{"formula": "Ag2TaSbO6", "sg": "R-3, #148", "xc": "r²SCAN", "density [g cm⁻³]": 8.54, "signed distance to the hull of all other phases (positive above) [meV/atom]": 28, "cohesive energy [eV/atom]": 4.99}
{"formula": "scandium gallium vanadium nitride Sc2GaVN2", "sg": "P63/mmc, #194", "case": "(10-12) surface", "xc": "r²SCAN", "surface energy σ [J/m2]": 1.69}
{"formula": "graphitic ZnO", "xc": "r²SCAN", "formation energy [eV/atom]": -1.58, "experimental value": "ZnO (P63mc): formation enthalpy -1.83 eV/atom (298 K)"}
{"formula": "barium palladium sulfide BaPd2S4", "sg": "P21/m, #11", "xc": "HSE06", "calculated band gap [eV]": 1.79}